Simulation summary

At the rev-vdW-DF2 level, the band of the Si-H stretch of SiH bonded to three Si (one mode per cell) at the reacting site after the step PH3(g) → PH2* + H* (at two neighbouring top atoms (bare Si and bare Si)) on Si(111) slab with H atoms on the remaining surface sites (1.2 nm² cell) (remark: not checked against measurements; the product may have lower forms) shows an IR intensity per cell with the field normal to the surface of 11 km/mol.
According to DFT (PBEsol), the band of the torsion of NH2 bonded to Ga (the highest in wavenumber of 4 such; one mode per cell) on GaN(0001), with NH2 on three in four of the top Ga atoms and NH3 on the rest (1.0 nm² cell) (remark: not checked against measurements; the slab has an unscreened polarization field; rough, from few k-points) has an IR intensity per cell summed over both in-plane directions of 0.0 km/mol.
At the DFT (PBEsol) level, the band of the antisymmetric Si-Cl stretch of Cl bonded to Si (one mode per cell) at the reacting site after the step SiH2Cl2(g) → SiHCl2* + H* (at the two atoms of one dimer (bare Si and bare Si)) on clean Si0.25Ge0.75(001)-2×1 (2.5 nm² cell) (remark: not checked against measurements; the product may have lower forms; rough, from few k-points) shows an IR intensity per cell summed over both in-plane directions of 110 km/mol.
According to rev-vdW-DF2, the band of the rock of NH2 bonded to N (mixed with the bend of NH bonded to Mo and N; one mode per cell) at the reacting site after the step N-MoF5* + N2H4 → N-MoF4(NHNH2)* + HF (earlier: MoF6 binds at N-H and loses F as HF; one surface proton had also moved) on β-Si3N4(0001) with 6.0 NH2 and 6.0 NH per nm² (1.5 nm² cell) (remark: not checked against measurements; the product may have lower forms) has an IR intensity per cell with the field normal to the surface of 15 km/mol.
According to DFT (PBEsol), the band of the Hf-O stretch of OH bonded to Hf (mixed with the Zr-O stretch of O bonded to Hf and Zr; one mode per cell) at the reacting site after the step Hf-O-H* + ZrCl4 → Hf-O-ZrCl3* + HCl (earlier: HfCl4 binds at O-H and loses Cl as HCl, then H2O replaces the grafted group's Cl with OH, releasing HCl (three times)) on Q³ α-cristobalite SiO2(101) surface (4.9 SiOH nm⁻²) (1.6 nm² cell) (remark: not checked against measurements; the product may have lower forms; rough, from few k-points) has an IR intensity per cell summed over both in-plane directions of 400 km/mol.
At the rev-vdW-DF2 level, the band of the bend of CH bonded to two C and Hf (the 8th highest in wavenumber of 8 such; one mode per cell) at the reacting site after the step O-H* + Hf(MeCp)2Me(OMe) → O-Hf(MeCp)2(OMe)* + CH4 on hydroxylated α-Al2O3(0001), with 15.3 bridging OH per nm² (1.4 nm² cell) (remark: not checked against measurements; the product may have lower forms) shows an IR intensity per cell with the field normal to the surface of 9.7 km/mol.
According to r2SCAN+rVV10, the band of the Hf-O stretch of O bonded to C and Hf (mixed with the antisymmetric Hf-O stretch of O bonded to C and two Hf; one mode per cell) at the reacting site after the step O-H* + Hf(OMe)4 → O-Hf(OMe)3* + MeOH on hydroxylated monoclinic HfO2(-111), with 2.3 terminal OH and 2.3 bridging OH per nm² (1.3 nm² cell) (remark: not checked against measurements; the product may have lower forms) has an IR intensity per cell with the field normal to the surface of 8.1 km/mol.
According to rev-vdW-DF2, the band of the antisymmetric C-H stretch of CH3 bonded to N (the lower in wavenumber of 2 such; 9 modes per cell) at the reacting site after the step O-H* + Hf(NMe2)4 → O-Hf(NMe2)3* + HNMe2 on Ge(100)-(2×1), with one OH and one H on each dimer, and every OH on the same side of the row (1.3 nm² cell) (remark: not checked against measurements; the product may have lower forms) has an IR intensity per cell with the field normal to the surface of 76 km/mol.
At the rev-vdW-DF2 level, the band of the symmetric C-H stretch of CH3 bonded to Al and Si (one mode per cell) at the reacting site after the step SiMe3(NMe2) → SiMe3* + NMe2* on bare AlN(10-10) (0.9 nm² cell) (remark: not checked against measurements; the product may have lower forms) shows an IR intensity per cell with the field normal to the surface of 2.3 km/mol.